Within r²SCAN, ordered SrNi$_2$Sn$_{0.5}$Si$_{0.5}$ (space group No. 164) is found to have a minimum Ni–Si interatomic distance of 2.44 angstrom, a minimum Ni–Sn interatomic distance of 2.45 angstrom and a minimum Sr–Ni interatomic distance of 2.88 angstrom.
Within r²SCAN+rVV10, ordered K0.5Li0.5CeSe2 (space group Cmcm) is found to have a minimum Li–Se interatomic distance of 2.51 angstrom, a minimum Ce–Se interatomic distance of 2.94 angstrom and a minimum K–Se interatomic distance of 3.33 angstrom.
Within r²SCAN, MnPtCu$_2$ (space group No. 139) is found to have a smallest copper–copper separation d$_{min}$ of 2.64 angstrom and a minimum Mn–Pt interatomic distance of 2.64 angstrom.
Within r²SCAN, Ca4AuZn (space group P4/mmm) is found to have a minimum Ca–Au interatomic distance of 3.11 angstrom and a minimum Ca–Zn interatomic distance of 3.15 angstrom.
K$_2$BaPu$_3$O$_{12}$ (space group No. 2) was studied in r²SCAN, where its minimum Pu–O interatomic distance equals 1.80 angstrom, its minimum K–O interatomic distance equals 2.72 angstrom and its minimum Ba–O interatomic distance equals 2.87 angstrom.
Within r²SCAN, Zr4AgAu3 (space group P4mm) is found to have a minimum Zr–Au interatomic distance of 2.87 angstrom and a minimum Zr–Ag interatomic distance of 2.92 angstrom.
C$_7$H$_{11}$N$_3$O$_2$S (space group No. 2) was studied in r²SCAN+rVV10, where its minimum H–N interatomic distance equals 1.01 angstrom, its minimum C–H interatomic distance equals 1.09 angstrom, its minimum C–O interatomic distance equals 1.23 angstrom, its minimum C–N interatomic distance equals 1.32 angstrom, its smallest carbon–carbon separation d$_{min}$ equals 1.41 angstrom and its minimum C–S interatomic distance equals 1.74 angstrom.
KInHfTe$_3$ (space group No. 11) was studied in r²SCAN+rVV10, where its minimum Hf–Te interatomic distance equals 2.78 angstrom, its minimum In–Te interatomic distance equals 3.08 angstrom and its minimum K–Te interatomic distance equals 3.42 angstrom.
RuOF$_2$ (space group No. 4) was studied in r²SCAN, where its minimum Ru–O interatomic distance equals 1.81 angstrom and its minimum Ru–F interatomic distance equals 1.86 angstrom.
LaHfCo$_{10}$ (space group No. 47) was studied in r²SCAN, where its smallest cobalt–cobalt separation d$_{min}$ equals 2.35 angstrom, its minimum Hf–Co interatomic distance equals 2.61 angstrom and its minimum La–Co interatomic distance equals 2.95 angstrom.
LiCoGaF6 (space group P4_2nm, #102) was studied in r²SCAN+U, where its minimum Ga–F interatomic distance equals 1.90 angstrom, its minimum Li–F interatomic distance equals 2.01 angstrom and its minimum Co–F interatomic distance equals 2.02 angstrom.
CrTiS$_4$ (space group No. 10) was studied in r²SCAN+rVV10, where its minimum Cr–S interatomic distance equals 2.37 angstrom and its minimum Ti–S interatomic distance equals 2.39 angstrom.
Ca2PdPt4Ge3 (space group P-4m2) was studied in r²SCAN, where its minimum Pt–Ge interatomic distance equals 2.38 angstrom, its minimum Pd–Pt interatomic distance equals 2.65 angstrom and its minimum Ca–Pt interatomic distance equals 3.06 angstrom.
Within r²SCAN, NbFe$_2$Pd$_9$ (space group No. 123) is found to have a minimum Fe–Pd interatomic distance of 2.69 angstrom, a minimum Nb–Pd interatomic distance of 2.75 angstrom and a smallest palladium–palladium separation d$_{min}$ of 2.75 angstrom.
Within r²SCAN+rVV10, C$_{13}$H$_{11}$ClF$_3$NO$_2$ (space group No. 2) is found to have a minimum C–H interatomic distance of 1.08 angstrom, a minimum C–O interatomic distance of 1.22 angstrom, a smallest carbon–carbon separation d$_{min}$ of 1.34 angstrom, a minimum C–F interatomic distance of 1.34 angstrom, a minimum C–N interatomic distance of 1.41 angstrom and a minimum C–Cl interatomic distance of 1.72 angstrom.
CdBrCl (space group No. 156) was studied in r²SCAN+rVV10, where its minimum Cd–Cl interatomic distance equals 2.66 angstrom and its minimum Cd–Br interatomic distance equals 2.76 angstrom.
Zn$_2$PtO$_4$ (space group No. 74) was studied in r²SCAN, where its minimum Zn–O interatomic distance equals 1.94 angstrom and its minimum Pt–O interatomic distance equals 2.02 angstrom.
KAg$_2$IrF$_8$ (space group No. 10) was studied in r²SCAN, where its minimum Ir–F interatomic distance equals 1.92 angstrom, its minimum Ag–F interatomic distance equals 2.20 angstrom and its minimum K–F interatomic distance equals 2.58 angstrom.
Within r²SCAN+rVV10, UOSeI (space group No. 160) is found to have a minimum U–O interatomic distance of 2.23 angstrom, a minimum U–Se interatomic distance of 2.87 angstrom and a minimum O–I interatomic distance of 3.16 angstrom.
Within r²SCAN+rVV10, Rb$_2$Np$_2$SnSe$_6$ (space group No. 12) is found to have a minimum Np–Se interatomic distance of 2.84 angstrom, a minimum Sn–Se interatomic distance of 3.00 angstrom and a minimum Rb–Se interatomic distance of 3.44 angstrom.
Within r²SCAN, LaNiPdGa$_2$ (space group No. 129) is found to have a minimum Ni–Ga interatomic distance of 2.39 angstrom, a minimum Pd–Ga interatomic distance of 2.55 angstrom and a minimum La–Ga interatomic distance of 3.22 angstrom.
KB$_5$O$_7$(OH)$_2$ (space group No. 14) was studied in r²SCAN, where its minimum H–O interatomic distance equals 0.97 angstrom, its minimum B–O interatomic distance equals 1.34 angstrom and its minimum K–O interatomic distance equals 2.67 angstrom.
Ca$_3$TeO$_6$ (space group No. 148) was studied in r²SCAN, where its minimum Te–O interatomic distance equals 1.93 angstrom and its minimum Ca–O interatomic distance equals 2.29 angstrom.
CuTcCl$_6$ (space group No. 12) was studied in r²SCAN+rVV10, where its minimum Cu–Cl interatomic distance equals 2.30 angstrom and its minimum Tc–Cl interatomic distance equals 2.32 angstrom.